Calculated properties

cubic perovskite GeO3Sr
functional: r2SCAN meta-GGA
bulk over shear modulus: 1.41
longitudinal sound speed: 7.72 km/s
transverse sound speed: 4.66 km/s
mean sound speed: 5.15 km/s
Debye temperature: 689 K
minimum lattice thermal conductivity: 1.9 W/(m K)

Cu2B2Se3S (C2)
functional: r2SCAN meta-GGA
electron density of states mass: 0.46 m_e
effective density of conduction states at 300 K: 7.8e+18 per cm³
distance to the next conduction band: 0.91 eV
hole mass: 0.48 m_e
hole density of states mass: 0.67 m_e
effective density of valence states at 300 K: 1.4e+19 per cm³

Ni2Pt8Zn (C2/m)
functional: r2SCAN meta-GGA
resistivity times mean free path along worst axis: 19.6 ×10⁻¹⁶ Ω m²
spin polarisation of current: 15 %

Li2CuInF8 (Cmmm)
functional: HSE06 hybrid DFT
calculated least direct gap: 3.62 eV

Ba4GaSb4 (P42/nmc)
functional: r2SCAN+rVV10
volume: 39.3 Å³/atom

Bi4LaTh3 (Cmmm)
functional: r2SCAN+rVV10
mean Bader basin volume (La): 24.8 Å³
mean Bader basin volume (Th): 26.9 Å³
mean Bader basin volume (Bi): 42.1 Å³

MgO10Pa4 (I4/m)
functional: r2SCAN meta-GGA
states at Fermi level with spin-orbit coupling: 0.61 per eV per atom

Au9In2Zn (P-1)
functional: r2SCAN meta-GGA
nearest neighbours (Au–Zn): 2.59 Å
nearest neighbours (Au–Au): 2.78 Å
nearest neighbours (Au–In): 2.79 Å

LaPtPO (P4/nmm)
functional: r2SCAN meta-GGA
interband ε2 (3 eV): 11
interband ε2 (5 eV): 4.9

W7O17(PO4)2 (P21/c)
functional: HSE06 hybrid DFT
calculated band gap: 0.00 eV

In9Rh4Zr11 (Cmmm)
functional: r2SCAN meta-GGA
formation energy: -0.60 eV/atom

CoGa10NiSc2 (P4/mmm)
functional: r2SCAN meta-GGA
nearest neighbours (Co–Ga): 2.43 Å
nearest neighbours (Ni–Ga): 2.44 Å
nearest neighbours (Ga–Ga): 2.57 Å
nearest neighbours (Sc–Ga): 2.85 Å

O12SeY6 (R-3)
functional: r2SCAN meta-GGA
hole mass (in the ab plane): 3.5 m_e
hole mass (along c): 8.9 m_e

Al7Ga6Y4 (Im-3m)
functional: r2SCAN meta-GGA
shear modulus: 35.5 GPa
Young's modulus: 92.6 GPa
Poisson ratio: 0.31
density: 4.95 g/cm³
hydrostatic bulk modulus: 79.3 GPa
universal anisotropy index: 0.36

AmBr6Cs2Na (Fm-3m)
functional: r2SCAN+rVV10 shifted to the HSE06 gap
refractive index at long wavelengths: 1.72
electronic permittivity: 2.95
refractive index at 589 nm: 1.76
onset of direct absorption at 1 per μm: 2.66 eV
calculated onset above band gap: 0.12 eV
onset of direct absorption at 10 per μm: 6.20 eV

Ir2NiRu (P4/mmm)
functional: r2SCAN meta-GGA
states at the Fermi level per eV per atom of its element (Ni 3d): 1.59
states at the Fermi level per eV per atom of its element (Ru 4d): 0.95
states at the Fermi level per eV per atom of its element (Ir 5d): 0.94